Q: What does r2SCAN+rVV10 give for the etch step (*O)2SiF2 + CHF3(g) → (*O)SiF3 + *OCHF2 (CHF3 breaking the Si-O back bond; once the site has reacted with 1 HF) on a-SiO2 with a surface fluorine concentration of 4.1 at./nm² (at the Si that starts bonded to F at 1.56, F at 1.57, O at 1.60 and O at 1.60 Å, whose 1.60 Å bond breaks, 1.45 nm² cell) (remark: one patch of a glass that a learned potential made; one site of one small amorphous model; the surface is metastable, as it has a lower form)?
A: The Si-F distance at the transition state (a bond that the reaction forms) is 1.67 Å, the O-C distance at the transition state (a bond that the reaction forms) is 2.33 Å, the scissile F–C bond length in the transition structure is 2.39 Å and the scissile Si–O bond length in the transition structure is 1.74 Å.

Task: estimate the r2SCAN+rVV10 with HSE06 band edges result for interstitial Au in Bi3SbTe6 (space group R-3m) (an ordered alloy) (remark: a lower state may be missing; a charge may not be stable; a further charge may be stable; this method missed its lab check).
Answer: maximum stable charge state 1 e and lower end of the stable charge-state range -1 e

Q: What does LAK on r2SCAN geometries give for an O atom (of a hydroxyl; neighbours Zn at 1.88 Å (which has 4 O), In at 2.13 Å (5 O); H at 1.016 Å; 1.02 Å from the defect) at interstitial H (charge +1; as a hydroxyl; nearest metals Zn at 2.3 Å, In at 2.7 Å, Zn at 2.8 Å, In at 2.9 Å and Zn at 3.0 Å) in In-Zn-O in the amorphous phase (In:Zn at. ratio 1:2) (remark: such values missed their lab check; a learned potential made the glass; includes a lasting rearrangement of the glass; the sign means little, as η is near 1)?
A: The ¹⁷O quadrupolar coupling constant C_Q is -4.38 MHz and the ηQ is 0.82.

Task: estimate the HSE06 result for the Cu(i)-Ge(Si) complex in diamond cubic Si (space group Fd-3m) (charge 0, spin 1/2, about C2v symmetry, nucleus: Si with 3 Si at 2.35 to 2.38 Å, 1 Ge at 2.44 Å and 1 Cu at 2.45 Å, 2.45 Å from the atom with the most spin, mean of 2 alike) (remark: probably depends on the cell's size).
Answer: spin density integrated over the atom's Voronoi cell 0.015 electrons, PAW-sphere s spin population of the atom 0.003 electrons, site-projected net spin of p character (PAW sphere) -0.001 electrons and d-orbital spin population in the atom's PAW sphere 0.004 electrons

Q: What does rev-vdW-DF2//r2SCAN+rVV10 give for the reaction Hf* + 4 Cl* + 2 CH3COOH(g) → Hf vacancy + HfCl2(CH3COO)2(g) + 2 HCl(g) at a top Hf atom (originally bonded to 4 O and 3 Cl) on chlorinated monoclinic HfO2(-111), with 9.2 Cl per nm² (1.31 nm² cell) (remark: r2SCAN+rVV10 missed its lab check on which materials etch; includes the strain of a crowded layer; may include a rearrangement of the surface)?
A: The overall reaction energy per removed atom is 0.65 eV.

Task: estimate the RPBE//r2SCAN+rVV10 result for the ligand transfer F* + SiCl2(CH3)2 → Cl* + SiFCl(CH3)2, which hands Cl to a top Ga atom (originally bonded to 5 F) on amorphous-phase GaF3 (1.39 nm² cell) (remark: r2SCAN+rVV10 missed its lab check on barriers; one site of one small amorphous model).
Answer: activation energy Ea, referenced to the adsorbed state 0.36 eV, ΔETS (relative to the separated reactants) 0.60 eV and reverse activation energy from the adsorbed products 0.70 eV

Q: What does r2SCAN on HSE06 geometries give for Si on Al's site next to Y on Al's site in alpha-Al2O3 (space group R-3c) (charge 0, spin 1/2, about C3 symmetry, nucleus: O with 4 Al at 1.86 to 2.00 Å, 4.91 Å from the atom with the most spin, mean of 3 alike) (remark: this charge is never the stable one)?
A: The ¹⁷O NQCC is 2.78 MHz and the spin density integrated over the atom's Voronoi cell is 0.003 electrons.

Task: estimate the LAK on r2SCAN geometries result for Mg-doped BAs (F-43m, 5.7×10²⁰ cm⁻³, 1.56% of B sites substituted) (periodic array of neutral dopants, at the undoped r2SCAN lattice, no spin-orbit coupling) (remark: not checked against measurements).
Answer: VBM shift upon doping, with host-core alignment 0.199 eV, Bloch spectral weight of the VB edge 76 %, Mg character at the top of the valence band 1.9 %, dopant-induced CB edge shift (host-core reference) 0.035 eV, conduction-band-edge spectral weight after doping 97 % and fraction of the conduction band edge state on magnesium 0.3 %

Q: What does r2SCAN-D4//ωB97X-D3(BJ) give for the gas-phase dissociative electron attachment e⁻ + SbCl2(NEt2) → SbCl2 + NEt2⁻ (remark: not checked against measurements)?
A: The thermodynamic energy threshold E_thr at 0 K is 1.55 eV.

Task: estimate the rev-vdW-DF2 result for Ru interstitial within a freestanding 2H-MoS2 monolayer (remark: the same atoms are lower as another defect; not checked against measurements).
Answer: binding energy of the free neutral atom to the sheet (positive if bound) 2.16 eV

Q: What does binary-encounter-Bethe (BEB) theory on G0W0 levels//ωB97X-D3(BJ) give for gaseous GeH3(OiPr) (name: isopropoxygermane) (remark: not checked against measurements)?
A: The electron energy E_max at peak ionization cross section is 73 eV.

Q: What does ωB97M-V//r2SCAN+rVV10 give for the reaction O-H* + SnBr4 → O-SnBr3* + HBr (first ligand exchange) on hydroxylated bixbyite In2O3(111), with 3.4 bridging OH per nm² (1.78 nm² cell) (remark: not checked against measurements)?
A: The adsorption energy prior to reaction, negative for binding is -1.81 eV, the ΔE_rxn from the separated reactants to the separated products is -0.04 eV, the overall reaction energy at the best site found, separated reactants to separated products is -0.40 eV, the ΔE_rxn from the separated reactants to the adsorbed products, prior to desorption is -0.44 eV and the desorption energy of the volatile product is 0.40 eV.

Task: estimate the HSE06 on r2SCAN geometries result for an In atom (neighbours O at 2.06, 2.16, 2.21, 2.29, 2.35, 2.40 and 2.48 Å; nearest metal Zn at 2.88 Å; 4.09 Å from the defect) at an O vacancy holding one H (charge 0; as H on metal; the missing O was bonded to 4 In; nearest metals In at 2.1 Å, In at 2.1 Å, In at 2.1 Å, In at 2.6 Å and In at 2.9 Å) in amorphous phase of In-Ga-Zn-O with 3:2:1 cation stoichiometry (remark: not checked against measurements; a learned potential made the glass; it may ionize in a larger cell; this method's Ga and In couplings were 30 to 70% too small in two measured radicals; the isotropic part lacks core polarization; this form is never the stable one in HSE06).
Answer: A_iso(¹¹⁵In) 119 MHz, smallest-magnitude principal value of the ¹¹⁵In hyperfine tensor 116 MHz, principal value of A(¹¹⁵In) with the second-largest magnitude 116 MHz and principal hyperfine parameter Aii of ¹¹⁵In (largest in magnitude) 125 MHz

Task: estimate the r2SCAN+rVV10 result for a vacant O site near the boundary between HfO2/SiO2 and a Si0.75Ge0.25(001) layer constrained to the in-plane Si lattice constant (2.6 Å into the amorphous SiO2 from interface 1, the upper (001) face of Si0.75Ge0.25 against SiO2, total charge 0, reaction: among the atoms of Si-Si + HF, a step that breaks F-H and forms Hf-O, O-Hf, Si-H and Si-F) (remark: one path at one site in one model; the reactants have a lower arrangement; not checked against measurements).
Answer: EFS − EIS -3.69 eV

Task: estimate the ωB97M-V//ωB97X-D3(BJ) result for the gas-phase dissociative ionization e⁻ + Si(NMe2)3(OiPr) → Si(NMe2)2(OiPr) + NMe2⁺ (rearranged) + 2 e⁻ (remark: not checked against measurements).
Answer: thermodynamic energy threshold E_thr at 0 K 10.14 eV

Task: estimate the HSE06 on r2SCAN geometries result for a Ga atom (bonded to 4 O; 3.78 Å from the defect) at an O vacancy with one H 3.2 Å away (charge -1; as H on metal; the missing O was bonded to 3 Ga; the metals nearest to the vacant site are Ga at 1.6 Å, In at 1.8 Å, Ga at 2.1 Å, Ga at 3.1 Å and Ga at 3.4 Å) in In-Ga-O in the amorphous phase (In:Ga at. ratio 1:5) (remark: such values missed their lab check; a learned potential made the glass; metals trap two of the electrons, and in HSE06 such forms are almost never as stable as charge +1).
Answer: quadrupole interaction constant C_Q of the ⁷¹Ga nucleus -17.6 MHz

Q: What does r2SCAN give for Mn substituting for Al at the coincidence interface of Al-terminated θ-CuAl2(001) with TiN(001) (one solute atom per 0.72 nm², matched at 1:4 surface cells, rotated by 0°, TiN strained by 0.3% and 0.3%) (remark: not checked against measurements; an idealized interface, with no sites tried inside the TiN)?
A: The ΔEFS of a substitutional solute, bulk CuAl2 site to CuAl2 fracture surface (negative if bound) is -0.03 eV.

Q: What does optB88-vdW//rev-vdW-DF2 give for the reaction C2H4* → CH2CH* + H* on Al-terminated D023-ZrAl3(110) (remark: the same calculation in rev-vdW-DF2 missed its lab check)?
A: The Ea from the adsorbed reactant is 1.30 eV and the energy of the activated complex relative to the reactant in the gas phase is 0.22 eV.

Q: What does rev-vdW-DF2 give for the reaction Sc(N(CH3)2)3* → Sc(N(CH3)2)2* + N(CH3)2* on Al/Sc-terminated Al3Sc(111) precovered with 6.9 CH3 per nm² (2.03 nm² cell) (remark: this method missed its lab check on clean surfaces' barriers; getting through the layer probably has a higher barrier; it binds differently on the clean surface)?
A: The transition-state destabilisation relative to the clean surface, both energies referenced to the gas (positive = less stable) is 1.69 eV.

Task: estimate the r2SCAN result for an O atom (bonded to 1 In and 2 Ga; to 1 In and 3 Ga without the defect; 3.75 Å from the defect) at an O vacancy holding two H (charge +2; as one H on metal and a hydroxyl; the missing O was bonded to 3 In and 1 Ga; nearest metals In at 2.0 Å, In at 2.2 Å, Ga at 2.4 Å, In at 2.8 Å and In at 3.8 Å) in amorphous In-Ga oxide (In:Ga = 1:1) (remark: such values missed their lab check; a learned potential made the glass).
Answer: ¹⁷O quadrupolar coupling constant C_Q 4.49 MHz and ηQ 0.52

Task: estimate the PBEsol result for Ir_3 on clean monoclinic WO3(001) (lowest form found, unreacted with the surface) (remark: the same calculation in r2SCAN+rVV10 missed its lab check).
Answer: E_form per atom (vs. bulk metal) 2.99 eV and cohesive energy per atom of the adsorbed cluster, including its bonding to the surface, vs. free atoms (positive = bound) 5.39 eV

Q: What does HSE06 give for the V(Ga)-O(P) complex in 3C-GaP (charge -1, spin 1/2, about C1 symmetry, nucleus: P with 3 Ga at 2.32 to 2.36 Å, 3.44 Å from the atom with the most spin) (remark: the isotropic part lacks core polarization)?
A: The ³¹P principal hyperfine coupling constant (smallest in magnitude) is 357 MHz, the middle principal phosphorus-31 HFC value by magnitude is 361 MHz and the largest-magnitude principal value of the ³¹P hyperfine tensor is 631 MHz.

Task: estimate the DD-PBE0 on HSE06 geometries result for the Sn(Ga)-Li(Zn) complex in ZnGaInO4 (space group P2/m) (Ga and Zn ordered in rows, charge +1, spin 1/2, about C1 symmetry, nucleus: Li with 4 O at 1.91 to 2.14 Å, part of the defect, 2.14 Å from the atom with the most spin).
Answer: isotropic HFCC of ⁷Li -2.60 MHz, dipolar HFCC A_dip of ⁷Li (A∥ = A_iso + 2A_dip) 2.16 MHz, e²qQ/h for ⁷Li -0.16 MHz and spin density integrated over the atom's Voronoi cell -0.004 electrons

Task: estimate the ωB97M-V/SMD//B3LYP-D4 result for the aqueous oxidation of the Si-Si bond of Si(OH)3-SiH(SiH3)2 (a cluster model of silicon) by H2O2 (3 further explicit waters, etchant at 1 mol/L, multistep oxidation) (remark: this method missed its lab check).
Answer: Δ‡G at 25 °C (greatest increase from the reactants or any preceding local minimum) 103.0 kJ mol⁻¹, log10 of the Eyring rate constant per bond (s⁻¹) at 25 °C and 1 M etchant -5.3 and base-10 logarithm of the second-order rate constant per bond in L/(mol·s) from the Eyring equation at 25 °C and infinite dilution -5.3